Computed values

Calculations on Sr2ScRuO6 (space group Fm-3m) with HSE06 yield a calculated smallest direct band-gap energy Eg,dir of 2.18 eV. With HSE06, we obtain for PbCsI2Cl (space group P4/mmm, No. 123) a calculated energy band gap of 1.9 eV.